Calculated properties

* Sn2Ge2SeS7, free-standing 2D crystal: SCAN (remark: doubtful: it includes the strain energy of another functional's geometry) mixing energy relative to isostructural SnGeSe4 and SnGeS4 sheets 0.638 meV/atom